Relaxed structures from a DFT study of Ga on Si's site near the interface of Si3N4 on the polar faces of Al0.25Ga0.75N

They can include metastable forms and reference structures, such as a clean host or a free molecule. Learned potentials proposed many of the starting structures, and made any amorphous part.

A periodic cell (Al20Ga56H21N146Si49, charge -1), relaxed in r2SCAN:
292
Lattice="11.4786 0 0 -0.4415 11.4701 0 -0.3003 -0.2072 23.7841" pbc="T T T"
H 7.23 10.332 0.035
N 10.198 1.204 0.487
N 0.045 6.631 0.549
N 9.175 4.407 0.687
N 6.989 1.981 0.789
N 3.83 2.72 0.839
N 0.75 3.522 0.844
N 6.09 5.029 0.769
N 2.124 8.9 0.836
N 10.56 9.682 0.816
N 4.294 11.087 0.796
N 1.632 0.419 0.948
N 3.101 5.808 0.948
N 8.302 7.372 0.919
N 5.241 8.045 0.906
N 7.461 10.427 1.014
Ga 8.742 2.497 1.241
Ga 10.139 7.857 1.325
Al 9.245 10.97 1.307
Ga 6.528 0.282 1.429
Ga 3.354 0.9 1.438
Al 0.402 1.681 1.356
Ga 5.686 3.192 1.393
Ga 10.951 4.874 1.399
Ga 7.835 5.572 1.441
Al 4.765 6.271 1.443
Ga 1.791 7.052 1.371
Al 0.837 10.189 1.406
Ga 2.577 4.1 1.454
Ga 6.985 8.633 1.539
Ga 3.899 9.333 1.494
N 9.225 10.936 3.227
N 0.356 1.754 3.271
N 8.788 2.513 3.251
N 10.964 4.845 3.31
N 10.102 7.841 3.286
N 0.859 10.074 3.318
N 6.523 0.207 3.374
N 3.487 0.955 3.384
N 5.66 3.321 3.353
N 2.574 4.057 3.401
N 7.824 5.546 3.365
N 4.824 6.329 3.366
N 1.735 7.113 3.368
N 6.946 8.612 3.447
N 3.895 9.319 3.419
Ga 1.681 0.443 3.917
Ga 10.095 1.239 3.938
Ga 6.995 2.014 3.928
Ga 9.201 4.285 3.946
Al 3.042 5.829 3.918
Ga 10.545 9.648 3.924
Ga 3.901 2.754 3.984
Ga 0.804 3.517 3.962
Al 6.086 5.056 3.968
Ga -0.034 6.609 3.986
Ga 8.331 7.342 3.97
Al 5.215 8.077 4.009
Al 2.135 8.855 3.992
Ga 7.453 10.434 3.964
Ga 4.34 11.143 4.032
N 2.998 5.841 5.841
N 1.691 0.456 5.887
N 10.096 1.222 5.888
N 6.986 1.954 5.896
N 3.893 2.747 5.923
N 0.775 3.539 5.913
N 9.253 4.296 5.893
N 6.105 5.04 5.851
N -0.031 6.555 5.934
N 8.335 7.358 5.904
N 5.19 8.127 5.886
N 2.162 8.85 5.891
N 10.534 9.649 5.873
N 7.42 10.453 5.914
N 4.367 11.126 5.981
Al 6.546 0.209 6.529
Ga 8.761 2.494 6.507
Ga 5.667 3.255 6.528
Ga 2.569 4.048 6.519
Al 10.983 4.797 6.515
Ga 7.873 5.554 6.489
Ga 4.773 6.317 6.513
Al 1.722 7.092 6.485
Ga 10.113 7.871 6.527
Ga 6.975 8.641 6.5
Al 3.891 9.362 6.52
Ga 0.829 10.141 6.546
Ga 9.208 10.911 6.54
Ga 3.451 0.961 6.561
Ga 0.383 1.734 6.555
N 6.535 0.21 8.429
N 8.758 2.494 8.444
N 10.995 4.783 8.405
N 7.829 5.546 8.419
N 1.729 7.091 8.37
N 6.944 8.621 8.438
N 3.92 9.323 8.405
N 3.419 0.996 8.518
N 0.415 1.693 8.52
N 5.629 3.277 8.479
N 2.611 3.999 8.475
N 4.828 6.31 8.466
N 10.109 7.905 8.463
N 0.844 10.184 8.513
N 9.208 10.907 8.488
Ga 9.203 4.304 9.019
Al 6.108 5.025 9.039
Ga -0.035 6.595 9.017
Ga 8.315 7.354 9.007
Al 5.221 8.086 9.027
Ga 10.086 1.226 9.108
Ga 6.981 1.995 9.086
Al 3.898 2.75 9.101
Ga 0.843 3.509 9.13
Ga 3.02 5.807 9.085
Ga 2.152 8.852 9.112
Ga 7.424 10.401 9.089
Ga 4.307 11.128 9.065
Al 1.714 0.445 9.165
Ga 10.557 9.688 9.191
N 9.204 4.301 10.933
N 6.133 4.99 10.921
N -0.006 6.629 10.931
N 8.347 7.373 10.906
N 5.209 8.082 10.906
N 10.067 1.283 11.047
N 7.042 1.982 11.049
N 3.902 2.756 10.996
N 2.964 5.83 11.024
N 7.422 10.404 11.047
N 4.257 11.043 10.998
N 1.677 0.441 11.079
N 0.821 3.483 11.123
N 2.175 8.801 11.073
N 10.552 9.748 11.201
Ga 10.973 4.858 11.521
Ga 4.787 6.261 11.54
Ga 6.457 0.172 11.585
Al 8.79 2.572 11.571
Ga 5.669 3.226 11.628
Ga 7.865 5.608 11.565
Ga 10.107 7.884 11.587
Ga 6.985 8.58 11.575
Al 3.925 9.26 11.61
Ga 3.463 0.959 11.711
Al 0.35 1.695 11.65
Al 1.676 7.063 11.672
Ga 2.606 4.049 11.787
Ga 9.12 11.017 11.768
Ga 0.937 10.108 11.876
H 0.235 1.5 13.227
H 3.628 1.105 13.28
N 6.078 0.07 13.405
N 8.966 2.932 13.371
N 10.814 5.181 13.443
N 5.002 6.089 13.417
N 6.987 8.239 13.444
N 8.088 5.738 13.458
N 1.41 7.141 13.538
N 10.018 7.784 13.461
N 4.044 8.691 13.537
N 5.565 3.149 13.713
N 2.947 4.267 13.66
N 9.001 0.001 13.803
N 1.55 9.826 13.82
H 6.536 3.404 13.933
H -0.001 4.511 13.865
Si 9.164 4.551 13.918
Si 8.42 7.377 13.997
Si 5.478 7.595 14.039
H 4.266 9.609 13.957
Si -0.194 6.822 14.114
Si 4.554 4.658 14.208
H 0.451 2.645 14.312
Si 2.377 8.342 14.32
H 9.286 10.966 14.364
Si 5.604 1.372 14.464
Si 6.923 11.209 14.488
Si 8.836 1.727 14.566
N 0.555 3.388 15.015
N 7.256 1.43 15.143
Si 2.178 3.893 15.13
Si 0.881 10.604 15.119
N 1.509 0.808 15.384
N 10.654 10.647 15.541
N 9.214 4.325 15.59
N 3.364 2.731 15.713
N 5.58 7.554 15.709
N 8.578 7.707 15.666
N 6.499 10.225 15.746
N 4.64 0.479 15.773
N 10.089 1.841 15.774
N 4.722 4.808 15.945
N -0.32 6.767 15.874
Si 10.618 3.462 16.035
N 2.763 8.055 16.017
Si -0.116 0.805 16.147
Si 3.012 1.173 16.148
H 9.028 5.13 16.174
N 1.979 5.236 16.263
Ga 7.073 8.528 16.304
Si 9.845 7.539 16.739
Si 4.35 7.923 16.726
Si 4.544 3.323 16.842
N 1.274 10.042 16.766
Si 5.259 10.852 16.762
H 6.429 2.047 16.938
Si 0.531 5.738 17.017
Si 3.474 5.383 17.064
Si -0.381 10.192 17.16
N 4.23 9.571 17.386
N 11.083 4.199 17.481
Si 2.5 9.17 17.452
N 5.702 2.35 17.594
H 6.818 6.059 17.727
N 2.588 1.35 17.801
N 10.306 8.897 17.799
N -0.165 0.312 17.872
N 9.422 6.419 17.966
N 4.046 6.704 17.965
N 6.86 0.101 18.057
N 3.512 3.991 18.066
N 7.143 8.746 18.145
H 2.026 0.614 18.201
H 8.749 2.135 18.511
N 0.621 6.732 18.46
Si 7.941 6.013 18.674
Si 2.672 2.73 18.802
Si 7.365 10.335 18.781
Si 10.061 3.888 18.917
Si 5.934 1.257 19.019
N 9.638 2.205 19.003
N 8.356 4.432 19.208
Si 10.579 6.507 19.244
N 2.107 8.848 19.202
Si 10.351 0.678 19.291
N 8.98 10.666 19.397
Si 10.105 9.287 19.498
Si 6.518 8.129 19.634
Si 4.278 6.289 19.684
N 4.978 -0.062 19.839
N 1.293 3.026 19.831
Si 1.617 7.265 19.803
N 3.789 2.309 20.013
N 5.426 4.905 20.034
N 10.933 4.971 19.952
N 6.394 2.478 20.239
N 2.571 5.855 20.151
N 7.5 6.84 20.162
N 9.909 7.765 20.194
N 4.897 7.92 20.169
N 6.622 9.773 20.244
Si 7.108 4.049 20.296
N 2.14 0.316 20.381
Si 1.715 10.059 20.445
Si 1.131 4.653 20.477
N -0.028 9.883 20.461
Si 4.892 3.371 20.616
Si 3.771 0.744 20.666
Si 4.789 9.737 20.69
Si 1.126 1.596 20.915
N 10.987 0.938 21.015
H -0.392 10.691 20.979
Si 8.703 7.372 21.345
N 0.714 7.368 21.433
H 0.17 8.231 21.385
N 3.133 9.876 21.555
Si 7.262 10.094 21.817
N 8.368 0.286 22.046
N 7.351 4.313 22.045
N 0.782 4.828 22.197
N 9.556 6.026 22.237
N 8.217 8.744 22.212
N 4.066 0.943 22.349
N 4.511 3.65 22.279
N 5.524 10.143 22.319
H 7.565 0.837 22.373
Si 9.81 1.258 22.379
N 1.666 2.296 22.406
N 10.109 3.037 22.391
H 5.484 6.147 22.403
Si -0.155 6.24 22.507
Si 8.96 4.405 22.693
Si 5.77 4.753 22.794
Si 4.039 10.829 22.828
Si 3.421 2.418 22.9
Si 0.37 3.35 22.902
H 1.903 8.673 23.598
H 10.2 9.448 23.576
H 7.945 7.336 23.693
H 4.971 7.906 23.67

A periodic cell (Al20Ga56H21N146Si49, charge +1), relaxed in r2SCAN:
292
Lattice="11.4786 0 0 -0.4415 11.4701 0 -0.3003 -0.2072 23.7841" pbc="T T T"
H 7.295 10.275 0.043
N 10.197 1.178 0.48
N 0.055 6.611 0.562
N 9.19 4.391 0.69
N 4.284 11.112 0.725
N 7.005 1.961 0.761
N 3.858 2.666 0.758
N 0.768 3.487 0.841
N 6.112 5.016 0.791
N 2.132 8.883 0.835
N 10.564 9.662 0.822
N 1.631 0.396 0.928
N 3.121 5.788 0.931
N 8.312 7.359 0.927
N 5.251 8.034 0.929
N 7.479 10.407 1.025
Ga 8.748 2.486 1.253
Ga 10.149 7.841 1.345
Al 9.257 10.951 1.329
Ga 6.543 0.267 1.421
Ga 3.347 0.893 1.427
Al 0.406 1.656 1.361
Ga 5.695 3.165 1.382
Ga 2.61 4.067 1.42
Ga 10.972 4.847 1.407
Ga 1.811 7.029 1.383
Al 0.842 10.17 1.412
Ga 7.856 5.56 1.465
Al 4.774 6.258 1.463
Ga 3.909 9.343 1.471
Ga 6.996 8.618 1.564
N 9.233 10.929 3.241
N 0.361 1.743 3.27
N 8.793 2.508 3.254
N 5.666 3.312 3.342
N 10.975 4.835 3.314
N 10.107 7.834 3.3
N 0.864 10.066 3.321
N 6.527 0.199 3.364
N 3.491 0.95 3.369
N 2.59 4.043 3.376
N 7.834 5.541 3.381
N 4.829 6.322 3.378
N 1.746 7.102 3.371
N 3.903 9.322 3.4
N 6.954 8.605 3.466
Ga 1.688 0.435 3.918
Ga 10.101 1.235 3.945
Ga 6.997 2.007 3.929
Al 3.049 5.816 3.923
Ga 10.551 9.641 3.938
Ga 3.908 2.746 3.98
Ga 0.82 3.509 3.956
Ga 9.21 4.28 3.957
Al 6.092 5.049 3.975
Ga -0.025 6.602 3.993
Ga 8.338 7.336 3.992
Al 5.217 8.076 4.014
Al 2.145 8.85 3.99
Ga 7.457 10.43 3.974
Ga 4.343 11.14 4.03
N 3.002 5.841 5.849
N 1.695 0.458 5.885
N 10.096 1.229 5.895
N 6.985 1.958 5.897
N 3.896 2.75 5.92
N 0.781 3.548 5.91
N 9.254 4.304 5.905
N 6.109 5.044 5.863
N -0.029 6.561 5.943
N 8.334 7.363 5.926
N 5.191 8.132 5.896
N 2.169 8.852 5.892
N 10.534 9.65 5.888
N 7.42 10.458 5.926
N 4.367 11.129 5.982
Al 6.544 0.216 6.531
Ga 0.389 1.742 6.545
Ga 8.758 2.503 6.504
Ga 5.666 3.259 6.529
Ga 2.574 4.05 6.522
Al 10.987 4.804 6.518
Ga 7.874 5.561 6.507
Ga 4.776 6.324 6.521
Al 1.723 7.096 6.489
Ga 10.112 7.873 6.54
Ga 6.975 8.647 6.512
Al 3.893 9.366 6.527
Ga 0.834 10.144 6.543
Ga 9.209 10.918 6.545
Ga 3.452 0.967 6.557
N 6.527 0.226 8.438
N 8.748 2.517 8.442
N 10.993 4.799 8.415
N 7.824 5.57 8.449
N 1.724 7.104 8.38
N 3.919 9.332 8.421
N 3.414 1.011 8.518
N 0.421 1.715 8.51
N 5.625 3.291 8.486
N 2.617 4.014 8.484
N 4.83 6.331 8.488
N 10.097 7.915 8.486
N 6.942 8.641 8.464
N 0.843 10.196 8.514
N 9.205 10.927 8.502
Ga 9.202 4.32 9.021
Al 6.101 5.034 9.049
Ga -0.04 6.61 9.027
Ga 8.306 7.378 9.035
Al 5.223 8.105 9.045
Ga 10.091 1.263 9.081
Ga 6.975 2.014 9.081
Al 3.898 2.761 9.108
Ga 0.846 3.528 9.123
Ga 3.019 5.824 9.085
Ga 2.146 8.865 9.113
Ga 7.417 10.428 9.088
Ga 4.291 11.144 9.056
Al 1.708 0.461 9.155
Ga 10.558 9.7 9.181
N 9.193 4.328 10.946
N 6.119 4.995 10.944
N 10.076 1.351 11.013
N 3.902 2.765 11.014
N 2.969 5.861 11.034
N -0.02 6.657 10.952
N 8.319 7.419 10.97
N 5.226 8.117 10.956
N 4.227 11.062 10.994
N 1.657 0.462 11.071
N 7.032 2 11.054
N 0.827 3.521 11.123
N 2.166 8.82 11.086
N 7.41 10.459 11.075
N 10.548 9.768 11.197
Ga 10.967 4.88 11.519
Ga 4.787 6.283 11.538
Ga 6.4 0.221 11.558
Al 0.353 1.737 11.634
Al 8.777 2.597 11.571
Ga 7.851 5.621 11.552
Ga 10.106 7.918 11.615
Ga 6.986 8.657 11.577
Al 3.905 9.289 11.614
Ga 3.43 0.975 11.728
Ga 5.663 3.222 11.659
Al 1.67 7.082 11.678
Ga 9.161 11.084 11.692
Ga 2.612 4.073 11.776
Ga 0.925 10.136 11.864
H 0.229 1.561 13.216
H 3.526 1.067 13.298
N 6.012 0.068 13.407
N 8.863 2.963 13.395
N 10.777 5.194 13.447
N 5.055 6.123 13.422
N 8.05 5.783 13.455
N 10.032 7.814 13.507
N 9.109 0.131 13.623
N 2.986 4.305 13.646
N 1.412 7.139 13.556
N 6.997 8.402 13.649
N 4.009 8.715 13.567
N 5.608 3.111 13.808
N 1.52 9.835 13.843
H -0.041 4.515 13.862
Si 9.118 4.577 13.927
H 6.593 3.359 13.969
H 4.223 9.636 13.985
Si -0.184 6.818 14.133
Si 8.483 7.338 14.062
Si 5.37 7.617 14.111
Si 4.593 4.666 14.197
H 9.319 11.02 14.198
Si 7.03 11.136 14.203
H 0.467 2.671 14.296
Si 2.337 8.362 14.343
Si 8.878 1.7 14.536
Si 5.648 1.255 14.623
N 7.119 9.532 14.65
N 0.571 3.422 14.995
Si 2.195 3.933 15.106
Si 0.844 10.613 15.137
N 7.351 1.149 15.189
N 1.474 0.817 15.413
N 10.608 10.664 15.534
N 9.206 4.348 15.598
N 3.393 2.766 15.693
N 8.56 7.491 15.739
N 10.095 1.874 15.761
N 5.525 7.672 15.767
N 4.72 4.899 15.91
N -0.289 6.765 15.892
N 4.595 0.487 15.994
Si 10.628 3.49 16.016
N 2.747 8.085 16.051
Si -0.15 0.811 16.162
Si 2.947 1.248 16.177
H 9.037 5.164 16.171
N 1.982 5.246 16.27
Ga 7.121 8.508 16.277
H 6.667 2.336 16.708
Si 4.6 3.407 16.77
Si 9.866 7.491 16.765
Si 4.312 7.991 16.812
N 1.198 10.031 16.792
Si 3.483 5.428 17.037
Si 0.534 5.719 17.035
Si -0.463 10.186 17.15
N 5.968 2.624 17.397
N 11.085 4.186 17.483
Si 2.368 9.107 17.491
Si 4.724 11.137 17.541
N 4.107 9.552 17.583
H 6.842 6.072 17.681
N 2.436 1.499 17.79
N 10.241 8.889 17.805
N -0.238 0.29 17.881
N 6.931 0.151 17.983
N 3.582 4.026 18.037
N 9.454 6.388 17.988
N 4.038 6.717 17.992
N 7.045 8.835 18.088
H 1.8 0.805 18.16
H 8.907 2.11 18.262
N 0.622 6.705 18.476
Si 7.958 5.986 18.638
Si 6.14 1.564 18.787
Si 2.611 2.854 18.79
Si 7.305 10.376 18.808
Si 10.068 3.87 18.929
N 9.611 2.187 18.997
N 4.803 0.449 19.078
N 8.355 4.425 19.204
N 2.046 8.788 19.226
Si 10.313 0.664 19.321
Si 10.585 6.489 19.267
N 8.919 10.641 19.45
Si 10.087 9.276 19.518
Si 6.5 8.107 19.567
Si 4.249 6.169 19.674
N 1.184 3.022 19.793
Si 1.601 7.21 19.839
N 5.442 4.91 20.029
N 10.909 4.96 19.975
N 3.608 2.508 20.126
N 7.52 6.86 20.093
N 6.379 2.535 20.174
N 2.555 5.79 20.16
N 4.916 7.732 20.231
N 9.931 7.752 20.209
N 6.445 9.767 20.238
N 2.179 0.293 20.31
Si 7.113 4.105 20.309
Si 3.801 0.855 20.394
Si 1.703 10.046 20.401
Si 1.082 4.615 20.509
N -0.036 9.884 20.47
Si 4.882 3.405 20.622
Si 1.132 1.575 20.88
N 10.982 0.915 21.007
Si 4.778 9.247 21.005
H -0.396 10.694 20.99
Si 8.709 7.35 21.33
H 0.184 8.2 21.401
N 0.727 7.336 21.456
N 3.199 9.837 21.472
Si 7.251 10.077 21.793
N 7.368 4.315 22.044
N 8.331 0.264 22.05
N 4.201 0.922 22.109
N 8.194 8.732 22.146
N 0.772 4.796 22.218
N 9.554 6.017 22.241
N 4.58 3.635 22.292
Si 9.801 1.233 22.398
N 1.689 2.253 22.37
N 10.114 3.008 22.387
H 5.511 6.131 22.417
N 5.531 9.977 22.421
H 7.56 0.799 22.475
Si -0.155 6.216 22.541
Si 8.976 4.385 22.704
Si 3.472 2.372 22.805
Si 5.801 4.743 22.832
Si 4.078 10.86 22.767
Si 0.386 3.301 22.907
H 1.883 8.64 23.597
H 10.215 9.436 23.582
H 7.95 7.294 23.7
H 5.008 7.873 23.695

A periodic cell (Al20Ga56H21N146Si49, charge +1), relaxed in r2SCAN:
292
Lattice="11.4786 0 0 -0.4415 11.4701 0 -0.3003 -0.2072 23.7841" pbc="T T T"
H 7.224 10.324 0.038
N 10.199 1.202 0.483
N 0.045 6.632 0.549
N 9.175 4.405 0.687
N 6.988 1.979 0.783
N 3.831 2.719 0.84
N 0.75 3.522 0.846
N 6.089 5.025 0.768
N 2.126 8.9 0.837
N 10.561 9.682 0.817
N 4.292 11.088 0.799
N 8.301 7.369 0.923
N 5.241 8.044 0.908
N 1.634 0.421 0.953
N 3.098 5.806 0.958
N 7.461 10.425 1.015
Ga 8.739 2.497 1.25
Ga 10.136 7.859 1.333
Al 9.245 10.966 1.312
Ga 6.532 0.281 1.438
Al 0.397 1.683 1.363
Ga 5.689 3.189 1.403
Ga 10.95 4.872 1.407
Ga 7.836 5.571 1.448
Al 4.772 6.272 1.449
Ga 1.786 7.057 1.382
Al 0.836 10.184 1.411
Ga 3.359 0.901 1.452
Ga 2.574 4.091 1.463
Ga 6.985 8.631 1.547
Ga 3.901 9.331 1.501
N 9.226 10.935 3.228
N 0.358 1.752 3.272
N 8.789 2.512 3.252
N 10.965 4.843 3.314
N 10.104 7.841 3.29
N 0.861 10.076 3.318
N 6.525 0.207 3.379
N 3.486 0.955 3.39
N 5.662 3.319 3.357
N 2.576 4.058 3.404
N 7.824 5.544 3.368
N 4.822 6.327 3.367
N 1.738 7.111 3.37
N 3.896 9.319 3.422
N 6.947 8.61 3.452
Ga 1.681 0.443 3.927
Ga 10.096 1.237 3.941
Ga 6.997 2.012 3.936
Al 3.043 5.828 3.929
Ga 10.546 9.648 3.927
Ga 3.903 2.754 3.99
Ga 0.804 3.515 3.967
Ga 9.201 4.283 3.95
Al 6.087 5.054 3.972
Ga -0.034 6.607 3.99
Ga 8.333 7.34 3.974
Al 5.215 8.077 4.013
Al 2.137 8.857 3.996
Ga 7.455 10.432 3.968
Ga 4.342 11.142 4.037
N 2.999 5.84 5.849
N 1.693 0.456 5.894
N 10.098 1.222 5.891
N 6.988 1.954 5.903
N 3.895 2.747 5.929
N 0.777 3.538 5.918
N 9.254 4.294 5.897
N 6.106 5.039 5.856
N -0.028 6.554 5.938
N 8.337 7.356 5.908
N 5.191 8.125 5.89
N 2.163 8.849 5.895
N 10.537 9.648 5.877
N 7.423 10.452 5.918
N 4.368 11.126 5.986
Al 6.548 0.208 6.529
Ga 8.764 2.494 6.508
Ga 5.67 3.255 6.529
Ga 2.57 4.047 6.521
Al 10.985 4.797 6.515
Ga 7.876 5.553 6.489
Ga 4.775 6.316 6.514
Al 1.722 7.092 6.488
Ga 10.115 7.87 6.525
Ga 6.978 8.639 6.497
Al 3.893 9.361 6.521
Ga 0.831 10.141 6.548
Ga 9.211 10.911 6.538
Ga 3.453 0.96 6.562
Ga 0.385 1.733 6.557
N 6.537 0.207 8.433
N 8.762 2.493 8.448
N 10.997 4.782 8.41
N 7.831 5.546 8.423
N 1.731 7.09 8.376
N 6.946 8.619 8.44
N 3.922 9.322 8.41
N 3.422 0.997 8.525
N 0.42 1.693 8.528
N 5.631 3.276 8.486
N 2.613 4 8.482
N 4.829 6.309 8.472
N 10.111 7.904 8.466
N 0.848 10.187 8.52
N 9.213 10.908 8.489
Ga 9.205 4.303 9.014
Al 6.111 5.025 9.032
Ga -0.035 6.594 9.012
Ga 8.317 7.354 9
Al 5.225 8.085 9.021
Ga 10.09 1.227 9.104
Ga 6.985 1.992 9.078
Al 3.9 2.75 9.096
Ga 0.844 3.509 9.125
Ga 3.023 5.808 9.079
Ga 2.153 8.852 9.105
Ga 7.43 10.398 9.076
Ga 4.308 11.127 9.054
Al 1.719 0.448 9.167
Ga 10.56 9.687 9.179
N 9.204 4.299 10.935
N 6.136 4.991 10.924
N -0.006 6.628 10.933
N 8.348 7.373 10.908
N 5.213 8.079 10.909
N 3.905 2.758 11.004
N 2.97 5.83 11.033
N 7.43 10.4 11.04
N 4.258 11.041 10.997
N 1.69 0.449 11.099
N 10.074 1.285 11.051
N 7.043 1.975 11.051
N 0.826 3.487 11.13
N 2.175 8.799 11.074
N 10.558 9.747 11.2
Ga 10.971 4.858 11.51
Ga 7.871 5.607 11.549
Ga 4.794 6.261 11.524
Ga 6.465 0.162 11.558
Al 8.792 2.569 11.565
Ga 5.679 3.226 11.608
Ga 10.108 7.886 11.573
Ga 6.989 8.583 11.562
Al 3.925 9.258 11.593
Ga 3.481 0.959 11.701
Al 0.353 1.701 11.655
Al 1.675 7.062 11.661
Ga 9.129 11.016 11.746
Ga 2.609 4.05 11.763
Ga 0.936 10.108 11.857
H 0.234 1.525 13.237
H 3.751 1.143 13.291
N 6.085 0.035 13.388
N 8.948 2.934 13.371
N 10.802 5.18 13.44
N 5.003 6.088 13.421
N 6.981 8.252 13.447
N 8.076 5.745 13.457
N 1.413 7.125 13.54
N 10.013 7.77 13.455
N 4.038 8.687 13.535
N 5.571 3.142 13.72
N 2.968 4.272 13.677
N 9.004 -0.004 13.802
N 1.543 9.816 13.82
H 6.549 3.375 13.933
H -0.017 4.505 13.854
Si 9.153 4.55 13.915
H 4.255 9.611 13.946
Si 8.413 7.382 13.995
Si 5.471 7.611 14.031
Si -0.198 6.811 14.112
Si 4.591 4.647 14.217
H 0.452 2.659 14.309
Si 2.371 8.341 14.306
Si 5.573 1.347 14.415
H 9.293 10.96 14.355
Si 6.929 11.201 14.466
Si 8.834 1.719 14.554
N 0.549 3.399 15.019
N 7.24 1.408 15.113
Si 2.157 3.924 15.146
Si 0.869 10.596 15.114
N 1.502 0.803 15.374
N 10.645 10.649 15.539
N 9.202 4.334 15.59
N 3.336 2.759 15.723
N 5.58 7.564 15.709
N 8.581 7.717 15.663
N 6.48 10.223 15.739
N 4.624 0.487 15.754
N 10.08 1.847 15.769
N -0.318 6.77 15.874
Si 10.604 3.468 16.036
N 4.739 4.811 15.952
N 2.768 8.053 16.016
Si -0.128 0.808 16.14
Si 2.999 1.176 16.127
H 9.017 5.141 16.171
N 1.985 5.26 16.273
Ga 7.08 8.524 16.314
Si 9.848 7.542 16.741
Si 4.35 7.921 16.736
Si 4.552 3.329 16.845
N 1.262 10.035 16.761
Si 5.241 10.869 16.759
H 6.433 2.046 16.933
Si 0.52 5.744 17.025
Si 3.483 5.391 17.075
Si -0.392 10.198 17.158
N 4.206 9.58 17.364
N 11.082 4.204 17.48
Si 2.477 9.166 17.464
N 5.691 2.33 17.58
H 6.822 6.061 17.726
N 2.576 1.358 17.781
N 10.297 8.902 17.798
N -0.162 0.319 17.869
N 6.829 0.087 18.049
N 9.425 6.428 17.971
N 4.055 6.711 17.971
H 1.941 0.656 18.139
N 3.513 3.992 18.061
N 7.126 8.748 18.146
N 0.62 6.739 18.463
H 8.731 2.148 18.551
Si 7.944 6.011 18.674
Si 2.676 2.725 18.804
Si 7.357 10.336 18.786
Si 10.063 3.889 18.919
Si 5.908 1.257 19.027
N 9.642 2.21 18.998
N 8.363 4.436 19.21
N 2.107 8.847 19.202
Si 10.352 0.684 19.295
Si 10.582 6.508 19.252
N 8.974 10.674 19.385
Si 10.096 9.296 19.494
Si 6.518 8.134 19.643
Si 4.285 6.289 19.698
N 4.976 -0.08 19.837
N 1.313 3.026 19.839
Si 1.617 7.264 19.81
N 10.946 4.971 19.949
N 3.833 2.285 19.968
N 5.431 4.904 20.021
N 2.575 5.856 20.146
N 6.407 2.478 20.224
N 7.511 6.849 20.161
N 9.9 7.77 20.195
N 4.899 7.919 20.174
N 6.624 9.775 20.249
Si 7.12 4.046 20.302
N 2.138 0.319 20.365
Si 1.713 10.063 20.446
Si 1.141 4.651 20.488
N -0.033 9.882 20.455
Si 4.899 3.369 20.612
Si 3.771 0.734 20.666
Si 4.788 9.733 20.704
Si 1.123 1.591 20.921
N 10.986 0.933 21.013
H -0.401 10.684 20.986
N 0.701 7.366 21.422
Si 8.704 7.371 21.365
H 0.168 8.236 21.386
N 3.127 9.879 21.553
Si 7.261 10.102 21.826
N 8.364 0.291 22.044
N 7.351 4.313 22.043
N 0.787 4.828 22.2
N 9.558 6.023 22.233
N 8.217 8.75 22.212
N 4.065 0.943 22.342
N 4.506 3.645 22.267
N 5.518 10.144 22.319
H 7.566 0.837 22.395
Si 9.808 1.258 22.392
N 1.666 2.291 22.406
N 10.113 3.037 22.386
H 5.476 6.137 22.394
Si -0.156 6.237 22.52
Si 8.96 4.4 22.7
Si 5.768 4.748 22.8
Si 4.037 10.832 22.84
Si 3.421 2.415 22.907
Si 0.37 3.348 22.908
H 1.906 8.671 23.6
H 10.202 9.448 23.577
H 7.939 7.328 23.698
H 4.973 7.904 23.671
